[detailed balance with unit sticking on rev-vdW-DF2] adsorbed N2 on β-phase Mo2N(001) with a mixed Mo–N termination (remark: this method missed its lab check on binding energies): common logarithm of the desorption rate coefficient k_des in s⁻¹ at 200 °C = 1.8, common logarithm of the desorption rate coefficient k_des in s⁻¹ at 300 °C = 4.4, common logarithm of the desorption rate coefficient k_des in s⁻¹ at 400 °C = 6.2
[LDA] Sr-doped monoclinic HfO2 (P21/c) with Sr on 3.12% of cation sites and charge-compensating vacancies on 1.56% of O sites, clamped to the polar phase's (001) plane at +1% biaxial strain, in its own lowest orientation, one quasi-random Hf31SrO63 cell (remark: not checked against measurements): pseudocubic lattice parameter, shortest axis = 5.032 Å, intermediate axis length of the pseudocubic unit cell = 5.182 Å, maximum pseudocubic lattice parameter = 5.245 Å
[r2SCAN] Si dangling bond back-bonded to two O atoms and one Si atom near the SiO2/Si0.75Ge0.25(110) interface (Si0.75Ge0.25 strained to Si), 1.4 Å into the amorphous SiO2 from interface 1, total charge 0, reaction: Si-H → bare Si + H in a nearby bond (remark: one path at one site in one model; the bonds that change differ from those named; the same calculation in HSE06 missed its lab check): reaction energy ΔE_r (E_FS − E_IS) = 2.55 eV
[PBEsol] Al vacancy on the Al-terminated (101) surface of D0_22 Al3Ti, ideal cut, lowest-energy termination (remark: the same calculation in r2SCAN missed its lab check on pure metals' adatoms): migration barrier along [010] = 0.69 eV, Q_∥ (E_f + E_m) for diffusion parallel to [010], stoichiometric crystal at 300 °C = 1.05 eV, migration barrier perpendicular to [010] = 0.72 eV, E_a of diffusion ⊥ [010], formation energy included, stoichiometric crystal at 300 °C = 1.08 eV
[ωB97M-V//ωB97X-D3(BJ)] gaseous NiCl, name: nickel monochloride (remark: not checked against measurements; an electronic state is unsure): adiabatic ionization energy (AIE) = 9.22 eV
[rev-vdW-DF2] CH3 on Mo(110) precovered with 1.7 ethylbenzene molecules per nm², 1.75 nm² cell, PhEt: ethylbenzene (remark: the search may have missed a lower arrangement of the layer): shortest interfacial C–Mo bond, adsorbate C to surface Mo = 2.29 Å, length of the longest C-H bond within the adsorbed species = 1.13 Å
[scalar-relativistic MP2] Ca + I system (two neutral atoms in free space), lowest electronic state found, head-on collision, by centre-of-mass energy (remark: not checked against measurements): minimum interatomic separation R_min in a collision at 1 eV = 2.104 Å, minimum interatomic separation R_min in a collision at 3 eV = 2.006 Å, minimum interatomic separation R_min in a collision at 10 eV = 1.795 Å, minimum interatomic separation R_min in a collision at 30 eV = 1.513 Å, minimum interatomic separation R_min in a collision at 100 eV = 1.171 Å, minimum interatomic separation R_min in a collision at 300 eV = 0.874 Å
[r²SCAN+rVV10] bare tungsten(110), reaction EtOH → OEt* + H* (by O-H scission; EtOH = ethanol), 1.13 nm² cell (remark: not checked against measurements): adsorbed-product state energy with respect to the isolated reactants = -2.79 eV
[transition-state theory on rev-vdW-DF2//r²SCAN+rVV10] amorphous HfO2 with 6.7 × 10¹⁴ F atoms/cm², reaction aniline → NHPh* + H* (by N-H scission), 1.19 nm² cell, gas at 10 Pa (remark: this method missed its lab check on sticking probabilities; includes a rearrangement of the surface; one patch of a glass that a learned potential made; the product can fall back, so it assumes a further step that takes 1 s; the slab has a lower form; with estimated vibrations): lg(r_net / s⁻¹) per site, competing pathways excluded, T = 150 °C = -14.1, lg(r_net / s⁻¹) per site, competing pathways excluded, T = 250 °C = -12.9, lg(r_net / s⁻¹) per site, competing pathways excluded, T = 350 °C = -13.0, lg(r_net / s⁻¹) per site, competing pathways excluded, T = 450 °C = -13.1
[HSE06+D3(BJ)//r²SCAN+rVV10] clean GaN(10-10) surface with an adsorbed Ir_2 cluster, unreacted with the surface (remark: the same calculation in r2SCAN+rVV10 missed its lab check): energy of the heaped or upright form less the flat-lying form = 2.02 eV
[rev-vdW-DF2 with HSE06 band edges] monoclinic ZrO2 in P21/c, point defect W_i, with the pure elements as reservoirs (remark: a lower state may be missing; not checked against measurements): energy of defect formation with the Fermi level at the gap centre = 3.71 eV, defect charge state q (E_F at midgap) = 3 e
[r2SCAN] a-In-Zn-O (cation ratio In:Zn = 1:2), Zn atom (bonded to 4 O; 3.69 Å from the defect) at interstitial H (charge -1; as H on metal; nearest metals Zn at 1.7 Å, Zn at 1.8 Å, In at 2.1 Å, Zn at 3.1 Å and Zn at 3.7 Å) (remark: such values missed their lab check; a learned potential made the glass; usually not the lowest form at this charge): ⁶⁷Zn quadrupolar coupling constant C_Q = 41.7 MHz, EFG asymmetry parameter η = 0.49